{"formula": "AgAuGa2Se4", "sg": "C2", "xc": "r2SCAN meta-GGA", "average volume per atom [Å³/atom]": 25}